{"formula": "ZrRhGa (10-10) surface", "sg": "P-62m", "case": "film thickness 18.7 Å", "xc": "DFT-HSE06", "work function φ [eV]": 4.03}
{"formula": "ThAu2In", "case": "film with its surfaces parallel to the (110) planes, roughly 12 Å in thickness, outermost Au sites occupied by Pd", "xc": "HSEsol", "work function φ [eV]": 3.36}